harmonic transition-state theory on optB88-vdW//rev-vdW-DF2 predicts that the reaction Ir(chd)* + O* → Ir(cyclo[CH2CHCHCHCHCH])* + OH* on Ir(111) (chd: 1,3-cyclohexadiene) (remark: the same calculation in rev-vdW-DF2 missed its lab check on barriers) has a log10 of the forward rate constant in s⁻¹ at 200 °C, per site at unit coverages of 2.0, a log10 of the forward rate constant in s⁻¹ at 300 °C, per site at unit coverages of 3.9, a log10 of the forward rate constant in s⁻¹ at 400 °C, per site at unit coverages of 5.2 and a log10 of the reverse reaction rate per site in s⁻¹ at unit coverages and 300 °C of 5.5. harmonic transition-state theory on rev-vdW-DF2 predicts that the reaction CH4* → CH3* + H* on Rh(111) precovered with 4.0 CHC per nm² (1.01 nm² cell) (remark: this method missed its lab check on clean surfaces' barriers; the surface itself rearranges; the layer rearranges into a lower form than its reference) has a lg(k_fwd/s⁻¹) at 200 °C of 3.2, a lg(k_fwd/s⁻¹) at 300 °C of 4.4, a lg(k_fwd/s⁻¹) at 400 °C of 5.2, a log10 of the reverse reaction rate per site in s⁻¹ at unit coverages and 300 °C of 7.9 and a log₁₀ of the reaction probability per gas-surface collision at 300 °C, without blocking by the layer of -6.5. harmonic transition-state theory on RPBE//rev-vdW-DF2 predicts that the step in which adsorbed MoCl₅ and adsorbed Al react to give adsorbed MoCl₄ and adsorbed AlCl on Mo(321) (remark: the barrier may be far too high, as the path may not begin at the reactant's lowest pose) has a log10 of the forward rate constant in s⁻¹ at 200 °C, per site at unit coverages of 5.9, a log10 of the forward rate constant in s⁻¹ at 300 °C, per site at unit coverages of 7.1, a log10 of the forward rate constant in s⁻¹ at 400 °C, per site at unit coverages of 8.0 and a log10 of the reverse reaction rate per site in s⁻¹ at unit coverages and 300 °C of -0.5. harmonic transition-state theory on RPBE//rev-vdW-DF2 predicts that the reaction Ru(tmm)* + O* → Ru* + CH2C(CH2)CH2O* on Ru(10-15) (tmm: trimethylenemethane) (remark: only an estimate, as no saddle converged) has a log10 of the forward rate constant in s⁻¹ at 200 °C, per site at unit coverages of -13.5, a log10 of the forward rate constant in s⁻¹ at 300 °C, per site at unit coverages of -8.9, a log10 of the forward rate constant in s⁻¹ at 400 °C, per site at unit coverages of -5.7 and a log10 of the reverse reaction rate per site in s⁻¹ at unit coverages and 300 °C of 2.0.